{"compound": "orthorhombic Co2Sc3Si3(0 1 0) surface", "space_group": "Cmcm", "method": "r²SCAN", "r²SCAN adsorption energy of H2O [eV]": -0.97, "r²SCAN adsorption energy of NH3 [eV]": -1.07, "H2O adsorption energy minus NH3 adsorption energy with the r2SCAN meta-GGA functional [eV]": 0.10}
{"compound": "monoclinic Pt11Ni3(0 0 1) surface", "space_group": "P2/m", "system": "slab: large", "method": "r²SCAN", "r²SCAN adsorption energy of H2O [eV]": -0.57, "r²SCAN adsorption energy of NH3 [eV]": -1.19, "H2O adsorption energy minus NH3 adsorption energy with the r2SCAN meta-GGA functional [eV]": 0.62}
{"compound": "hexagonal Sn3AgHf5(10-10) surface", "space_group": "P63/mcm", "system": "slab: large", "method": "r²SCAN", "r²SCAN adsorption energy of H2O [eV]": -0.94, "r²SCAN adsorption energy of NH3 [eV]": -1.21, "H2O adsorption energy minus NH3 adsorption energy with the r2SCAN meta-GGA functional [eV]": 0.27}
{"compound": "Co8N", "space_group": "Fm-3m", "system": "(111) surface", "method": "r²SCAN", "r²SCAN adsorption energy of H2O [eV]": -0.73, "r²SCAN adsorption energy of NH3 [eV]": -1.05, "H2O adsorption energy minus NH3 adsorption energy with the r2SCAN meta-GGA functional [eV]": 0.32}
{"compound": "triclinic Pt4Ni20Ge22BAs(0 0 1) surface", "space_group": "P1", "system": "slab: large", "method": "r²SCAN", "r²SCAN adsorption energy of H2O [eV]": -0.53, "r²SCAN adsorption energy of NH3 [eV]": -1.28, "H2O adsorption energy minus NH3 adsorption energy with the r2SCAN meta-GGA functional [eV]": 0.75}
{"compound": "monoclinic CdIr5NiMgB2(1 0 -1) surface", "space_group": "P2/m", "system": "slab: large", "method": "r²SCAN", "r²SCAN adsorption energy of H2O [eV]": -0.80, "r²SCAN adsorption energy of NH3 [eV]": -1.24, "H2O adsorption energy minus NH3 adsorption energy with the r2SCAN meta-GGA functional [eV]": 0.44}
{"compound": "cubic Al2Ir8Ni13B6(1 1 1) surface", "space_group": "Fm-3m", "system": "slab: large", "method": "r²SCAN", "r²SCAN adsorption energy of H2O [eV]": -0.79}
{"compound": "orthorhombic WTa", "space_group": "Cmmm", "method": "r²SCAN", "r²SCAN adsorption energy of H2O [eV]": -0.73, "r²SCAN adsorption energy of NH3 [eV]": -1.06, "H2O adsorption energy minus NH3 adsorption energy with the r2SCAN meta-GGA functional [eV]": 0.33}
{"compound": "monoclinic ReMo6(0 0 1) surface", "space_group": "C2/m", "system": "slab: large", "method": "r²SCAN", "r²SCAN adsorption energy of H2O [eV]": -0.61, "r²SCAN adsorption energy of NH3 [eV]": -1.11, "H2O adsorption energy minus NH3 adsorption energy with the r2SCAN meta-GGA functional [eV]": 0.49}
{"compound": "orthorhombic Ir3Ni2W3(0 0 1) surface", "space_group": "Amm2", "system": "slab: large", "method": "r²SCAN", "r²SCAN adsorption energy of H2O [eV]": -0.69}
{"compound": "hexagonal Ni2Co3Re(0001) surface", "space_group": "P-62m", "system": "slab: large", "method": "r²SCAN", "r²SCAN adsorption energy of H2O [eV]": -0.75, "r²SCAN adsorption energy of NH3 [eV]": -1.27, "H2O adsorption energy minus NH3 adsorption energy with the r2SCAN meta-GGA functional [eV]": 0.53}
{"compound": "monoclinic Co2SiP", "space_group": "C2/m", "method": "r²SCAN", "r²SCAN adsorption energy of H2O [eV]": -0.44, "H2O adsorption energy minus NH3 adsorption energy with the r2SCAN meta-GGA functional [eV]": 0.40}
{"compound": "beta-MoB2(0001) surface", "space_group": "R-3m", "system": "slab: large", "method": "r²SCAN", "r²SCAN adsorption energy of H2O [eV]": -0.62, "r²SCAN adsorption energy of NH3 [eV]": -0.88, "H2O adsorption energy minus NH3 adsorption energy with the r2SCAN meta-GGA functional [eV]": 0.26}
{"compound": "TaWSi", "space_group": "P-62m", "system": "(11-21) surface, slab: large", "method": "r²SCAN", "r²SCAN adsorption energy of H2O [eV]": -1.03, "r²SCAN adsorption energy of NH3 [eV]": -1.48, "H2O adsorption energy minus NH3 adsorption energy with the r2SCAN meta-GGA functional [eV]": 0.45}
{"compound": "CrB-type WB(0 1 0) surface", "system": "slab: large", "method": "r²SCAN", "r²SCAN adsorption energy of H2O [eV]": -0.75, "H2O adsorption energy minus NH3 adsorption energy with the r2SCAN meta-GGA functional [eV]": 0.48}
{"compound": "tetragonal W5Si3", "space_group": "I4/mcm", "system": "slab: large", "method": "r²SCAN", "r²SCAN adsorption energy of H2O [eV]": -0.95}
{"compound": "orthorhombic PtCu6O8(0 1 0) surface", "space_group": "Pmmm", "system": "slab: large", "method": "r²SCAN", "r²SCAN adsorption energy of H2O [eV]": -0.97, "r²SCAN adsorption energy of NH3 [eV]": -1.49, "H2O adsorption energy minus NH3 adsorption energy with the r2SCAN meta-GGA functional [eV]": 0.52}
{"compound": "tetragonal IrNiP(1 1 1) surface", "space_group": "P4/nmm", "system": "slab: large", "method": "r²SCAN", "r²SCAN adsorption energy of H2O [eV]": -0.62, "r²SCAN adsorption energy of NH3 [eV]": -1.05, "H2O adsorption energy minus NH3 adsorption energy with the r2SCAN meta-GGA functional [eV]": 0.43}
{"compound": "tau-Sn2Ni21B6(1 0 0) surface", "system": "slab: large", "method": "r²SCAN", "r²SCAN adsorption energy of H2O [eV]": -0.82, "r²SCAN adsorption energy of NH3 [eV]": -1.27, "H2O adsorption energy minus NH3 adsorption energy with the r2SCAN meta-GGA functional [eV]": 0.45}
{"compound": "tetragonal Pt3Ir3Ni2(0 0 1) surface", "space_group": "P4/nmm", "system": "slab: large", "method": "r²SCAN", "r²SCAN adsorption energy of H2O [eV]": -0.37}
{"compound": "Cu17AlP9", "space_group": "I-4m2", "system": "(301) surface", "method": "r²SCAN", "r²SCAN adsorption energy of H2O [eV]": -0.98, "r²SCAN adsorption energy of NH3 [eV]": -1.43, "H2O adsorption energy minus NH3 adsorption energy with the r2SCAN meta-GGA functional [eV]": 0.46}
{"compound": "tetragonal PtW6Ta(0 0 1) surface", "space_group": "P4/nmm", "system": "slab: large", "method": "r²SCAN", "r²SCAN adsorption energy of H2O [eV]": -0.58, "r²SCAN adsorption energy of NH3 [eV]": -1.12, "H2O adsorption energy minus NH3 adsorption energy with the r2SCAN meta-GGA functional [eV]": 0.54}
{"compound": "orthorhombic CoB(0 0 1) surface", "space_group": "Pnma", "system": "slab: large", "method": "r²SCAN", "r²SCAN adsorption energy of H2O [eV]": -0.80, "r²SCAN adsorption energy of NH3 [eV]": -1.33, "H2O adsorption energy minus NH3 adsorption energy with the r2SCAN meta-GGA functional [eV]": 0.52}
{"compound": "orthorhombic Ni9SiB2(0 3 1) surface", "space_group": "Pnma", "system": "slab: large", "method": "r²SCAN", "r²SCAN adsorption energy of H2O [eV]": -0.75, "r²SCAN adsorption energy of NH3 [eV]": -1.26, "H2O adsorption energy minus NH3 adsorption energy with the r2SCAN meta-GGA functional [eV]": 0.51}
{"compound": "hexagonal NiCo7(0001) surface", "space_group": "P-6m2", "system": "slab: large", "method": "r²SCAN", "r²SCAN adsorption energy of H2O [eV]": -0.44, "r²SCAN adsorption energy of NH3 [eV]": -0.84, "H2O adsorption energy minus NH3 adsorption energy with the r2SCAN meta-GGA functional [eV]": 0.40}
{"compound": "tetragonal Co2O5P(0 0 1) surface", "space_group": "I41/amd", "method": "r²SCAN", "r²SCAN adsorption energy of H2O [eV]": -0.95, "r²SCAN adsorption energy of NH3 [eV]": -1.29, "H2O adsorption energy minus NH3 adsorption energy with the r2SCAN meta-GGA functional [eV]": 0.34}
{"compound": "Co3Ni", "space_group": "P63/mmc", "system": "(0001) surface, slab: large", "method": "r²SCAN", "r²SCAN adsorption energy of H2O [eV]": -0.44, "r²SCAN adsorption energy of NH3 [eV]": -0.88, "H2O adsorption energy minus NH3 adsorption energy with the r2SCAN meta-GGA functional [eV]": 0.44}
{"compound": "trigonal Re2MoC(0001) surface", "space_group": "P-3m1", "system": "slab: large", "method": "r²SCAN", "r²SCAN adsorption energy of H2O [eV]": -0.63, "r²SCAN adsorption energy of NH3 [eV]": -0.98, "H2O adsorption energy minus NH3 adsorption energy with the r2SCAN meta-GGA functional [eV]": 0.35}
{"compound": "orthorhombic Pt8Ni8B(0 0 1) surface", "space_group": "Amm2", "method": "r²SCAN", "r²SCAN adsorption energy of H2O [eV]": -0.55}
{"compound": "NiPt", "space_group": "P-3m1", "system": "(0001) surface, slab: large", "method": "r²SCAN", "r²SCAN adsorption energy of H2O [eV]": -0.29}
{"compound": "monoclinic Ni4Ge3Si(0 1 2) surface", "space_group": "P21/m", "method": "r²SCAN", "r²SCAN adsorption energy of H2O [eV]": -0.53, "r²SCAN adsorption energy of NH3 [eV]": -1.11, "H2O adsorption energy minus NH3 adsorption energy with the r2SCAN meta-GGA functional [eV]": 0.58}
{"compound": "rhombohedral CuIr(01-12) surface", "space_group": "R-3m", "system": "slab: large", "method": "r²SCAN", "r²SCAN adsorption energy of H2O [eV]": -0.52, "r²SCAN adsorption energy of NH3 [eV]": -1.12, "H2O adsorption energy minus NH3 adsorption energy with the r2SCAN meta-GGA functional [eV]": 0.59}